SrAg3Se3 (space group R-3, No. 148) by r2SCAN+rVV10 => ΔHf -0.67 eV atom⁻¹